Relaxed structures from a DFT study of interstitial H near the interface of HfO2 on In-terminated InAs(001)

They can include metastable forms and reference structures, such as a clean host or a free molecule. Learned potentials proposed many of the starting structures, and made any amorphous part.

A periodic cell (As40H3Hf42In48O95, charge +1), relaxed in r2SCAN:
228
Lattice="12.2171 0 0 0 12.2171 0 -0.5656 0.4822 28.2393" pbc="T T T"
O 0.859 0.727 0.057
In 12.06 2.755 0.282
In 5.919 3.278 0.26
In 8.627 6.881 0.422
In 9.292 11.903 0.453
In 2.87 0.105 0.733
In 2.758 6.523 0.778
As 10.675 7.961 1.616
As 1.216 4.628 1.731
As 7.397 4.905 1.733
As 7.361 10.783 1.786
As 10.367 1.616 1.855
As 4.572 1.669 1.934
As 4.539 8.025 1.864
As 1.316 10.688 2.033
In 11.91 6.227 3.222
In 2.906 3.235 3.266
In 8.868 3.29 3.293
In 9.033 9.287 3.255
In 5.982 0.101 3.443
In 12.006 0.131 3.37
In 5.905 6.339 3.38
In 2.908 9.273 3.513
As 1.36 1.706 4.811
As 10.453 4.732 4.837
As 4.354 4.783 4.849
As 1.281 7.677 4.838
As 7.456 1.718 4.898
As 7.499 7.826 4.86
As 10.452 10.84 4.874
As 4.43 10.846 4.978
In 12.042 3.216 6.341
In 12.019 9.284 6.339
In 2.844 0.186 6.39
In 8.97 0.163 6.415
In 5.878 3.24 6.373
In 2.813 6.243 6.42
In 8.958 6.264 6.389
In 5.976 9.311 6.443
As 4.341 1.731 7.918
As 10.538 1.68 7.89
As 7.397 4.771 7.906
As 4.384 7.779 7.901
As 10.499 7.781 7.905
As 1.355 10.797 7.873
As 1.278 4.751 7.957
As 7.484 10.841 7.982
In 8.996 3.249 9.342
In 5.864 0.163 9.392
In 2.883 9.299 9.447
In -0.188 12.3 9.382
In 2.825 3.247 9.468
In 5.874 6.282 9.465
In 12.006 6.321 9.497
In 9.006 9.261 9.493
As 7.448 1.721 10.803
As 1.271 1.661 10.906
As 4.298 4.83 11.015
As 10.413 4.801 10.96
As 7.408 7.775 11.029
As 10.649 10.704 10.984
As 4.424 10.811 10.965
As 1.338 7.838 11.05
In 8.946 12.271 12.168
In 5.989 3.309 12.313
In 11.933 3.201 12.374
In 2.828 12.354 12.368
In 8.918 6.279 12.593
In 5.957 9.344 12.594
In 2.787 6.334 12.651
In -0.019 9.353 12.765
As 4.486 1.684 13.668
As 10.214 1.704 13.718
As 7.719 10.817 13.928
As 1.232 4.595 14.031
As 7.346 4.691 14.126
As 10.552 7.671 14.168
As 4.296 7.962 14.179
As 1.516 11.065 14.236
In 5.99 12.364 15.104
In 3.088 3.179 15.241
In 11.811 0.431 15.27
In 8.518 2.72 15.492
In 11.476 5.537 15.482
In 5.616 6.111 15.476
In 9.38 9.469 15.691
In 3.238 9.737 15.934
O 11.05 10.818 16.032
O 3.939 4.919 16.07
O 10.046 4.134 16.161
O 5.155 10.83 16.233
O 6.683 1.71 16.439
O 2.776 1.733 16.643
O -0.139 2.011 16.755
H 8.201 9.307 16.945
O 9.43 1.679 17.181
O 1.571 9.276 17.303
O 10.897 8.379 17.538
O 11.771 5.373 17.668
O 5.652 6.361 17.651
O 8.458 6.502 17.659
Hf -0.268 10.132 17.71
Hf 10.725 3.193 17.815
O 4.133 9.064 17.809
Hf 1.451 1.679 18.013
Hf 3.912 5.335 18.061
Hf 5.679 10.374 18.18
Hf 5.828 1.831 18.251
O 4.731 3.413 18.336
O 0.788 11.95 18.277
O 2.305 3.963 18.526
Hf 10.263 6.763 18.467
O 7.529 11.394 18.522
O 4.899 12.307 18.499
O 2.309 6.576 18.643
O 10.117 10.893 18.612
Hf 9.076 0.481 18.79
Hf 7.113 6.806 19.006
O 6.898 8.885 19.025
Hf 2.579 8.704 19.07
O 0.137 3.049 19.169
O 7.529 2.012 19.267
O 9.809 4.619 19.275
Hf 0.832 5.206 19.328
O 10 2.14 19.628
O 2.568 1.345 19.7
O 0.459 9.634 19.663
Hf 8.634 9.959 19.725
O 2.896 10.625 19.735
O 9.033 7.781 19.848
O 11.803 6.93 19.908
O 7.227 5.052 20.072
O 4.306 5.157 20.078
Hf 3.472 3.257 20.215
O 4.337 7.929 20.18
O 5.331 10.481 20.247
O 5.016 1.925 20.444
Hf 8.415 3.462 20.354
H 10.815 4.677 20.366
Hf 1.204 11.488 20.39
Hf 4.227 12.149 20.456
O 11.703 12.517 20.546
O 8.998 11.851 20.744
O 11.609 4.602 21.044
O 2.022 4.979 21.02
Hf 11.517 2.289 21.087
O 1.855 7.907 21.105
O 10.224 9.526 21.23
Hf -0.058 8.416 21.255
Hf 3.451 6.561 21.431
O 6.892 7.299 21.458
Hf 5.628 8.917 21.48
O 7.681 9.767 21.696
O 2.614 12.188 21.812
O 1.11 2.631 21.912
O 5.781 12.375 21.906
O 9.71 3.179 22.013
O 6.958 3.286 22.032
O 8.883 5.837 22.048
Hf 8.886 7.949 22.012
Hf 10.551 11.476 22.101
O 0.384 10.473 22.164
O 3.658 2.977 22.271
Hf 6.897 5.312 22.332
O 5.001 5.626 22.518
Hf 5.46 1.98 22.611
O 10.872 7.441 22.642
O 11.181 1.122 22.719
O 4.241 8.083 22.765
Hf 10.526 5.044 22.855
Hf 1.592 4.464 22.982
Hf 2.279 1.44 23.212
O 5.586 10.122 23.217
Hf 7.135 11.424 23.166
O 2.791 5.942 23.368
O 9.031 12.231 23.425
O 0.106 5.539 23.696
Hf 9.814 1.919 23.986
O 8.623 8.067 23.968
O 4.052 1.075 24.067
O 6.684 1.082 24.077
O 10.827 10.561 24.054
O 11.063 3.487 24.164
O 6.853 5.362 24.349
O 1.015 0.428 24.366
O 1.933 3.116 24.382
Hf 0.725 10.591 24.382
Hf 4.601 6.149 24.461
Hf 4.278 9.268 24.555
O 9.848 5.748 24.666
O 0.43 8.58 24.672
O 2.747 10.589 24.702
Hf 10.614 7.874 24.784
O 8.38 3.033 24.878
O 5.795 7.838 25.048
O 7.753 10.537 24.965
O 3.243 7.662 25.29
O 4.158 4.536 25.432
O 10.635 0.935 25.529
Hf 11.595 4.802 25.714
Hf 7.502 8.589 25.734
Hf 9.606 11.203 25.67
Hf 8.267 4.87 25.906
Hf 6.995 1.838 25.95
O 5.053 10.454 26.044
Hf 3.9 12.247 26
O 1.401 5.336 26.104
Hf 1.39 7.378 26.102
O 9.71 9.126 26.059
O 11.567 6.817 26.188
Hf 0.334 1.006 26.319
Hf 2.566 3.668 26.336
O 0.217 11.104 26.322
O 2.422 1.434 26.544
O 8.211 0.498 26.636
O 0.281 3.137 26.595
O 8.105 6.753 26.617
O 5.262 1.276 26.661
O 6.923 3.65 26.977
O 10.044 4.359 26.955
H 2.876 6.692 27.418
O 1.015 8.447 27.739
O 6.934 8.902 27.661
O 10.079 11.181 27.673
O 3.508 11.48 27.849
O 3.399 4.107 28.017
In -0.407 10.01 28.191
In 5.185 10.103 28.217

A periodic cell (As40H3Hf42In48O95, charge -1), relaxed in r2SCAN:
228
Lattice="12.2171 0 0 0 12.2171 0 -0.5656 0.4822 28.2393" pbc="T T T"
O 0.925 0.706 0.041
In 5.868 3.248 0.229
In 12.134 2.707 0.309
In 8.606 6.863 0.425
In 9.289 11.905 0.442
In 2.861 0.047 0.804
In 2.768 6.51 0.764
As 10.662 7.946 1.594
As 1.229 4.623 1.725
As 7.353 4.888 1.694
As 10.375 1.61 1.831
As 7.356 10.793 1.77
As 4.565 1.65 1.934
As 4.531 8.02 1.855
As 1.275 10.646 2.05
In 11.909 6.223 3.208
In 9.026 9.286 3.237
In 2.908 3.226 3.27
In 8.857 3.295 3.251
In 5.991 0.102 3.449
In 11.988 0.124 3.379
In 5.905 6.332 3.371
In 2.899 9.252 3.518
As 1.354 1.699 4.793
As 10.442 4.727 4.796
As 4.354 4.783 4.836
As 1.276 7.659 4.83
As 7.497 7.823 4.834
As 7.467 1.729 4.871
As 4.423 10.839 4.949
As 10.437 10.831 4.864
In 12.038 3.224 6.318
In 12.016 9.279 6.331
In 2.846 0.182 6.374
In 8.964 0.17 6.406
In 5.887 3.242 6.36
In 2.815 6.237 6.422
In 8.965 6.264 6.367
In 5.971 9.312 6.423
As 1.355 10.797 7.846
As 4.347 1.729 7.883
As 10.534 1.696 7.861
As 1.274 4.745 7.935
As 7.408 4.775 7.88
As 4.386 7.783 7.884
As 10.496 7.778 7.883
As 7.468 10.851 7.947
In 9.003 3.263 9.336
In 5.866 0.174 9.376
In 2.838 3.248 9.44
In 5.886 6.285 9.449
In 2.875 9.299 9.436
In -0.188 12.314 9.353
In 12.01 6.323 9.483
In 8.997 9.277 9.457
As 7.445 1.737 10.787
As 1.273 1.678 10.873
As 10.645 10.714 10.932
As 4.418 10.826 10.944
As 4.313 4.824 10.982
As 10.419 4.812 10.957
As 1.332 7.842 11.034
As 7.427 7.779 11.002
In 8.986 12.306 12.124
In 6.015 3.346 12.316
In 2.826 12.382 12.35
In 11.941 3.209 12.372
In 2.796 6.328 12.619
In 8.923 6.291 12.61
In 5.95 9.332 12.551
In -0.033 9.374 12.741
As 4.482 1.724 13.657
As 10.229 1.705 13.726
As 7.704 10.856 13.858
As 1.228 4.617 14.031
As 7.352 4.705 14.156
As 10.572 7.691 14.179
As 4.305 7.962 14.152
As 1.511 11.095 14.213
In 6.015 12.42 15.077
In 3.056 3.179 15.247
In 11.836 0.446 15.279
In 8.522 2.71 15.489
In 11.477 5.542 15.516
In 5.589 6.114 15.485
In 9.329 9.544 15.568
In 3.297 9.825 15.803
O 3.883 4.944 16.093
O 11.045 10.82 16.063
O 10.043 4.124 16.185
O 5.238 10.863 16.221
O 6.687 1.718 16.461
O 2.751 1.726 16.658
O -0.126 2.018 16.792
H 8.308 9.335 16.959
O 9.455 1.639 17.193
O 1.572 9.324 17.2
O 11.793 5.345 17.739
O 5.605 6.368 17.681
O 8.457 6.517 17.658
O 10.965 8.321 17.652
O 4.182 9.059 17.708
Hf -0.287 10.095 17.702
Hf 10.715 3.191 17.832
Hf 1.446 1.648 18.04
Hf 3.841 5.345 18.074
Hf 5.719 10.397 18.151
Hf 5.842 1.863 18.267
O 4.708 3.43 18.327
O 0.768 11.924 18.333
Hf 10.256 6.69 18.505
O 7.559 11.36 18.527
O 4.944 12.316 18.478
O 2.28 3.989 18.565
O 10.149 10.858 18.676
Hf 9.103 0.472 18.802
O 2.27 6.631 18.826
Hf 2.63 8.765 18.876
Hf 7.098 6.779 18.989
O 6.873 8.856 19.025
O 0.128 3.053 19.227
O 9.76 4.568 19.191
O 7.568 2.004 19.257
Hf 0.747 5.128 19.472
O 2.899 10.665 19.637
O 2.644 1.374 19.677
O 10.033 2.09 19.66
O 0.587 9.492 19.694
Hf 8.62 9.935 19.727
O 9.026 7.759 19.883
O 11.776 6.855 20.012
O 7.223 5.041 20.069
O 4.375 5.191 20.055
Hf 3.499 3.246 20.213
O 5.309 10.465 20.218
Hf 8.466 3.479 20.325
O 4.08 8.047 20.291
O 5.076 1.918 20.414
Hf 1.197 11.417 20.429
Hf 4.224 12.156 20.422
O 11.745 12.505 20.606
O 8.977 11.823 20.765
O 2.147 4.881 21.019
Hf 11.526 2.367 21.117
Hf -0.242 8.425 21.262
O 10.175 9.523 21.279
O -0.306 4.533 21.393
Hf 3.472 6.46 21.445
O 6.794 7.28 21.443
Hf 5.562 8.924 21.492
O 7.626 9.742 21.693
O 2.62 12.141 21.793
O 1.189 2.508 21.864
O 1.581 7.672 21.858
O 5.783 12.337 21.886
O 9.709 3.236 21.994
O 6.964 3.264 22.036
Hf 8.782 7.93 22.037
O 8.823 5.836 22.057
Hf 10.545 11.525 22.107
O 0.346 10.421 22.162
O 3.709 2.881 22.257
Hf 6.862 5.269 22.321
O 4.946 5.529 22.515
Hf 5.488 1.947 22.589
O 11.141 1.167 22.719
O 10.769 7.415 22.659
Hf 10.531 5.095 22.811
H 1.67 7.588 22.824
O 4.257 7.985 22.82
Hf 1.385 4.447 22.904
Hf 2.301 1.43 23.218
O 5.54 10.099 23.217
Hf 7.126 11.406 23.16
O 2.727 5.832 23.364
O 9.003 12.257 23.432
O 0.055 5.637 23.84
Hf 9.811 1.948 24.006
O 8.544 8.049 23.988
O 4.07 1.022 24.072
O 6.67 1.046 24.082
O 11.078 3.511 24.128
O 10.812 10.617 24.051
O 1.877 3.138 24.32
O 6.791 5.364 24.332
O 0.986 12.612 24.327
Hf 4.543 6.121 24.447
Hf 0.695 10.567 24.392
Hf 4.252 9.237 24.58
O 9.792 5.734 24.668
O 0.352 8.55 24.682
O 2.718 10.549 24.698
Hf 10.546 7.808 24.819
O 8.338 3.038 24.855
O 7.721 10.531 24.955
O 5.727 7.807 25.125
O 3.146 7.641 25.24
O 4.127 4.524 25.445
O 10.627 0.945 25.53
Hf 11.537 4.797 25.734
Hf 9.58 11.207 25.656
Hf 7.446 8.591 25.755
Hf 6.975 1.827 25.939
Hf 8.228 4.87 25.9
O 9.673 9.131 26.04
Hf 3.893 12.245 25.995
Hf 1.322 7.345 26.116
O 5.035 10.427 26.053
O 1.334 5.316 26.194
Hf 0.342 0.984 26.295
Hf 2.517 3.655 26.295
O 11.49 6.81 26.264
O 0.212 11.087 26.321
O 2.411 1.441 26.437
O 8.202 0.498 26.622
O 0.226 3.101 26.57
O 8.08 6.761 26.606
O 5.257 1.25 26.68
O 9.964 4.344 26.936
O 6.876 3.637 26.955
H 2.876 6.701 27.394
O 1.003 8.438 27.74
O 6.924 8.909 27.683
O 10.072 11.184 27.653
O 3.471 11.481 27.84
O 3.341 4.046 27.995
In -0.434 9.99 28.192
In 5.161 10.105 28.234

A periodic cell (As40H3Hf42In48O95, charge -1), relaxed in r2SCAN:
228
Lattice="12.2171 0 0 0 12.2171 0 -0.5656 0.4822 28.2393" pbc="T T T"
O 1.008 0.694 0.061
In 5.863 3.248 0.258
In 0.103 2.657 0.437
In 8.585 6.893 0.417
In 9.313 11.931 0.432
In 2.816 6.536 0.747
In 2.89 12.217 0.871
As 10.667 7.947 1.578
As 7.364 4.894 1.698
As 10.415 1.624 1.826
As 1.302 4.656 1.769
As 7.375 10.812 1.756
As 4.564 8.048 1.856
As 4.578 1.642 1.959
As 1.268 10.617 2.082
In 8.881 3.302 3.245
In 11.914 6.235 3.21
In 9.037 9.291 3.225
In 2.946 3.226 3.315
In 11.986 0.116 3.399
In 5.921 6.34 3.372
In 6.022 0.099 3.462
In 2.918 9.236 3.537
As 1.368 1.69 4.8
As 10.462 4.726 4.798
As 1.289 7.648 4.843
As 7.516 7.827 4.833
As 7.498 1.731 4.874
As 4.39 4.788 4.859
As 10.442 10.817 4.875
As 4.442 10.838 4.954
In 12.054 3.218 6.322
In 12.029 9.271 6.339
In 2.861 0.174 6.382
In 8.976 0.162 6.416
In 5.916 3.233 6.372
In 2.826 6.222 6.434
In 8.98 6.263 6.366
In 5.986 9.304 6.427
As 4.364 1.723 7.886
As 10.554 1.684 7.864
As 1.289 4.729 7.946
As 7.43 4.772 7.886
As 4.398 7.774 7.885
As 10.509 7.771 7.89
As 1.369 10.789 7.852
As 7.481 10.841 7.954
In 9.024 3.253 9.334
In 5.891 6.269 9.449
In 2.884 9.283 9.438
In -0.176 12.3 9.361
In 5.872 12.375 9.379
In 2.848 3.226 9.454
In -0.189 6.316 9.483
In 9.005 9.264 9.466
As 7.465 1.719 10.774
As 1.289 1.649 10.891
As 10.66 10.697 10.939
As 4.425 10.807 10.944
As 4.317 4.813 10.987
As 10.444 4.797 10.952
As 1.345 7.83 11.042
As 7.422 7.769 11.003
In 8.996 12.29 12.123
In 6.026 3.322 12.293
In 11.96 3.193 12.374
In 2.829 12.335 12.372
In 2.805 6.319 12.632
In 8.936 6.279 12.579
In 5.94 9.314 12.562
In -0.013 9.368 12.752
As 4.509 1.684 13.631
As 10.239 1.692 13.722
As 7.706 10.837 13.847
As 1.236 4.603 14.039
As 7.387 4.674 14.115
As 10.553 7.697 14.161
As 4.285 7.97 14.178
As 1.527 11.059 14.259
In 6.009 12.374 15.081
In 3.085 3.141 15.208
In 11.842 0.434 15.279
In 11.427 5.53 15.444
In 5.645 6.116 15.405
In 8.518 2.679 15.48
In 9.323 9.551 15.575
In 3.265 9.772 15.923
O 3.994 4.872 16.023
O 11.036 10.817 16.05
O 10.022 4.117 16.165
O 5.242 10.828 16.236
O 6.696 1.666 16.464
O 2.763 1.681 16.613
O -0.129 2.037 16.782
H 8.309 9.355 16.968
O 9.452 1.651 17.192
O 1.56 9.286 17.323
O 11.772 5.382 17.645
O 5.661 6.381 17.62
O 8.448 6.54 17.656
O 10.958 8.323 17.669
Hf -0.298 10.097 17.712
Hf 10.707 3.208 17.824
O 4.13 9.102 17.816
Hf 1.463 1.679 17.999
Hf 3.979 5.303 17.992
Hf 5.691 10.388 18.176
Hf 5.858 1.803 18.271
O 4.772 3.394 18.31
O 0.777 11.956 18.32
O 2.34 3.913 18.422
O 2.345 6.555 18.542
Hf 10.233 6.694 18.508
O 4.88 12.296 18.504
O 10.121 10.903 18.646
O 7.527 11.414 18.559
Hf 9.084 0.493 18.802
Hf 7.093 6.823 18.995
O 6.905 8.896 19.024
Hf 2.572 8.715 19.051
O 0.132 3.127 19.214
O 9.746 4.594 19.171
Hf 0.929 5.178 19.163
O 7.559 2.034 19.279
O 10.02 2.133 19.639
O 2.592 1.368 19.682
O 0.419 9.616 19.686
Hf 8.639 9.961 19.731
O 2.868 10.611 19.764
O 9.025 7.766 19.875
O 4.323 5.152 20.022
O 7.212 5.079 20.064
O 11.759 6.737 20.052
Hf 3.494 3.249 20.192
O 4.313 7.921 20.165
O 5.303 10.474 20.248
Hf 8.452 3.519 20.328
O 5.041 1.912 20.423
Hf 1.175 11.491 20.394
Hf 4.202 12.147 20.459
O 11.701 12.547 20.606
O 8.984 11.853 20.776
O 2.046 4.937 20.922
H 11.655 5.607 20.916
Hf 11.488 2.351 21.097
O 1.815 7.87 21.059
O 10.203 9.536 21.249
Hf -0.073 8.451 21.299
O -0.43 4.694 21.429
Hf 3.423 6.523 21.383
O 6.853 7.303 21.46
Hf 5.59 8.91 21.474
O 7.651 9.765 21.696
O 2.575 12.221 21.807
O 1.102 2.609 21.885
O 5.762 12.36 21.898
O 9.703 3.23 22.01
O 6.939 3.299 22.026
Hf 8.85 7.952 22.022
O 8.832 5.841 22.067
Hf 10.53 11.51 22.117
O 3.67 2.936 22.229
O 0.372 10.432 22.175
Hf 6.842 5.312 22.32
O 4.931 5.59 22.482
Hf 5.462 1.977 22.586
O 11.11 1.178 22.726
O 10.834 7.45 22.654
O 4.209 8.053 22.756
Hf 1.363 4.536 22.883
Hf 10.422 5.05 22.971
Hf 7.112 11.409 23.148
Hf 2.265 1.503 23.22
O 5.547 10.113 23.209
O 2.675 5.929 23.285
O 9.004 12.224 23.455
O 0.003 5.606 23.892
Hf 9.772 1.918 24.032
O 8.575 8.086 23.972
O 4.048 1.094 24.05
O 6.669 1.07 24.065
O 10.814 10.594 24.065
O 10.987 3.503 24.243
O 0.957 0.437 24.32
O 1.838 3.223 24.3
O 6.762 5.389 24.323
Hf 4.516 6.167 24.401
Hf 0.706 10.598 24.392
Hf 4.233 9.268 24.543
O 9.754 5.804 24.729
O 0.373 8.587 24.688
O 2.726 10.615 24.676
Hf 10.569 7.865 24.811
O 8.312 3.059 24.859
O 7.7 10.542 24.958
O 5.718 7.837 25.058
O 3.153 7.667 25.228
O 4.077 4.578 25.397
O 10.622 0.929 25.541
Hf 7.433 8.594 25.726
Hf 9.559 11.202 25.654
Hf 11.494 4.823 25.822
Hf 6.954 1.83 25.933
Hf 8.177 4.881 25.935
O 5.01 10.445 26.032
Hf 3.862 12.263 25.973
Hf 1.331 7.364 26.105
O 9.656 9.141 26.054
O 1.31 5.339 26.244
Hf 0.343 0.999 26.299
Hf 2.505 3.686 26.281
O 11.491 6.858 26.27
O 0.255 11.112 26.333
O 2.398 1.482 26.369
O 8.195 0.509 26.615
O 0.2 3.116 26.623
O 8.002 6.772 26.615
O 5.24 1.246 26.664
O 6.833 3.633 26.961
O 9.887 4.414 26.957
H 2.915 6.717 27.379
O 10.091 11.201 27.647
O 1.032 8.454 27.735
O 6.914 8.939 27.657
O 3.458 11.502 27.822
O 3.352 4.039 27.976
In -0.416 10.002 28.187
In 5.171 10.138 28.205

A periodic cell (As40H3Hf42In48O95, charge +1), relaxed in r2SCAN:
228
Lattice="12.2171 0 0 0 12.2171 0 -0.5656 0.4822 28.2393" pbc="T T T"
O 0.876 0.715 0.034
In 5.872 3.256 0.225
In 12.054 2.732 0.263
In 8.612 6.863 0.426
In 9.279 11.898 0.455
In 2.849 0.084 0.753
In 2.753 6.512 0.773
As 10.657 7.951 1.615
As 1.204 4.618 1.718
As 7.36 4.885 1.713
As 7.347 10.784 1.789
As 10.362 1.61 1.85
As 4.552 1.661 1.933
As 4.521 8.02 1.871
As 1.288 10.674 2.044
In 11.904 6.219 3.212
In 2.89 3.232 3.26
In 8.852 3.291 3.274
In 9.019 9.284 3.252
In 5.973 0.106 3.444
In 11.991 0.13 3.378
In 5.897 6.331 3.374
In 2.894 9.27 3.518
As 1.349 1.705 4.813
As 10.439 4.728 4.825
As 4.341 4.78 4.845
As 1.269 7.671 4.837
As 7.451 1.721 4.893
As 7.487 7.822 4.856
As 10.437 10.835 4.875
As 4.42 10.847 4.975
In 12.029 3.219 6.336
In 12.011 9.283 6.335
In 2.838 0.188 6.388
In 8.962 0.167 6.412
In 5.872 3.244 6.366
In 2.807 6.245 6.417
In 8.952 6.263 6.381
In 5.968 9.312 6.438
As 4.338 1.735 7.912
As 10.527 1.685 7.889
As 1.267 4.755 7.95
As 7.392 4.773 7.902
As 4.379 7.782 7.9
As 10.493 7.778 7.899
As 1.348 10.799 7.868
As 7.476 10.844 7.977
In 8.988 3.255 9.345
In 5.863 0.172 9.387
In 2.878 9.306 9.442
In 12.027 12.309 9.374
In 2.823 3.258 9.455
In 5.876 6.289 9.461
In 11.996 6.319 9.495
In 9.004 9.266 9.48
As 7.441 1.728 10.81
As 1.263 1.684 10.892
As 4.301 4.833 11.006
As 10.405 4.804 10.967
As 1.335 7.838 11.04
As 7.421 7.776 11.023
As 10.648 10.707 10.972
As 4.42 10.823 10.959
In 8.959 12.283 12.158
In 5.989 3.325 12.324
In 2.829 12.387 12.345
In 11.926 3.207 12.382
In 2.784 6.331 12.635
In 8.922 6.286 12.61
In 5.961 9.346 12.569
In -0.023 9.352 12.749
As 4.469 1.714 13.676
As 10.221 1.697 13.727
As 7.704 10.84 13.91
As 1.232 4.602 14.031
As 7.342 4.705 14.142
As 4.309 7.956 14.144
As 10.57 7.676 14.178
As 1.502 11.094 14.19
In 5.996 12.41 15.097
In 11.812 0.428 15.294
In 3.064 3.185 15.274
In 8.536 2.736 15.495
In 11.516 5.559 15.524
In 5.592 6.112 15.491
In 9.351 9.495 15.631
In 3.265 9.795 15.814
O 11.059 10.792 16.045
O 10.084 4.136 16.148
O 3.886 4.958 16.077
O 5.158 10.861 16.205
O 6.703 1.738 16.43
O 2.74 1.709 16.644
O -0.128 1.99 16.778
H 8.261 9.288 16.956
O 9.449 1.671 17.174
O 1.584 9.321 17.183
O 8.46 6.516 17.647
O 10.957 8.313 17.613
O 11.807 5.359 17.71
O 5.619 6.367 17.654
O 4.184 9.04 17.697
Hf -0.279 10.086 17.709
Hf 10.73 3.201 17.823
Hf 1.444 1.631 18.038
Hf 3.844 5.354 18.074
Hf 5.709 10.398 18.15
Hf 5.852 1.871 18.257
O 4.714 3.434 18.303
O 0.77 11.911 18.317
Hf 10.253 6.692 18.505
O 7.56 11.359 18.489
O 4.955 12.325 18.463
O 2.291 4 18.55
O 10.146 10.849 18.642
Hf 9.104 0.474 18.784
O 2.273 6.635 18.818
Hf 2.641 8.762 18.886
Hf 7.104 6.782 18.985
O 6.871 8.862 19.013
O 7.579 2.006 19.241
O 0.139 3.056 19.204
O 9.773 4.572 19.166
Hf 0.758 5.133 19.469
O 10.046 2.093 19.635
O 2.905 10.671 19.622
O 2.655 1.38 19.665
O 0.594 9.481 19.68
Hf 8.615 9.94 19.72
O 9.024 7.763 19.87
O 4.389 5.199 20.04
O 11.777 6.857 19.999
O 7.238 5.045 20.059
Hf 3.509 3.246 20.201
O 5.313 10.471 20.204
Hf 8.475 3.48 20.312
O 4.085 8.052 20.285
O 5.091 1.925 20.395
Hf 1.203 11.407 20.433
Hf 4.23 12.167 20.414
O 11.758 12.504 20.59
O 8.991 11.83 20.726
O 2.158 4.881 21.007
Hf 11.536 2.363 21.107
Hf -0.238 8.422 21.264
O 10.177 9.524 21.262
O -0.298 4.532 21.376
Hf 3.484 6.46 21.446
O 6.799 7.285 21.439
Hf 5.568 8.93 21.492
O 7.629 9.753 21.686
O 1.587 7.666 21.847
O 2.627 12.139 21.783
O 1.196 2.508 21.855
O 5.778 12.343 21.888
O 9.718 3.236 21.977
O 6.976 3.265 22.026
O 8.833 5.843 22.049
Hf 8.785 7.937 22.036
Hf 10.543 11.525 22.096
O 3.716 2.873 22.243
O 0.348 10.415 22.153
Hf 6.876 5.269 22.32
O 4.959 5.526 22.512
Hf 5.497 1.953 22.588
O 11.148 1.163 22.706
O 10.775 7.42 22.656
Hf 10.54 5.095 22.8
H 1.678 7.589 22.814
O 4.263 7.985 22.815
Hf 1.397 4.442 22.896
Hf 2.305 1.427 23.212
O 5.54 10.098 23.216
Hf 7.117 11.413 23.179
O 2.738 5.827 23.356
O 8.996 12.265 23.394
O 0.064 5.634 23.826
Hf 9.808 1.948 23.988
O 8.547 8.052 23.986
O 10.808 10.625 24.043
O 4.068 1.025 24.078
O 6.668 1.049 24.091
O 11.08 3.508 24.115
O 1.886 3.134 24.317
O 6.81 5.359 24.333
O 0.994 12.615 24.331
Hf 4.547 6.118 24.448
Hf 0.691 10.571 24.394
Hf 4.251 9.234 24.581
O 9.801 5.728 24.667
O 0.352 8.554 24.684
O 2.714 10.544 24.704
Hf 10.549 7.809 24.82
O 8.347 3.033 24.863
O 7.729 10.536 24.964
O 5.733 7.805 25.122
O 3.15 7.634 25.24
O 4.137 4.52 25.445
O 10.617 0.945 25.519
Hf 11.556 4.799 25.716
Hf 9.589 11.206 25.669
Hf 7.448 8.59 25.757
Hf 8.236 4.87 25.894
Hf 6.98 1.828 25.951
O 9.68 9.13 26.044
Hf 3.897 12.245 25.996
Hf 1.325 7.354 26.119
O 5.036 10.426 26.054
O 1.348 5.323 26.182
Hf 0.33 0.995 26.29
Hf 2.523 3.657 26.295
O 11.498 6.806 26.259
O 0.192 11.092 26.319
O 2.408 1.432 26.474
O 8.203 0.495 26.638
O 0.237 3.109 26.561
O 8.088 6.759 26.611
O 5.258 1.255 26.685
O 9.992 4.331 26.945
O 6.887 3.642 26.965
H 2.875 6.709 27.408
O 6.918 8.902 27.688
O 10.065 11.177 27.671
O 0.995 8.443 27.75
O 3.479 11.478 27.848
O 3.347 4.054 27.996
In -0.429 10.001 28.196
In 5.158 10.102 28.233
